Computed values

O vacancy near the interface between monoclinic HfO₂(001) and amorphous SiO₂, HfO₂ on top, 2.6 Å into the monoclinic HfO2 from interface 2, at a site bonded to 4 Hf by TASK (remark: one site in one model; the same calculation in HSE06 missed its lab check) => transition level above valence band of monoclinic HfO2 (+2/+1) 3.73 eV, transition level above valence band of monoclinic HfO2 (+1/0) 3.85 eV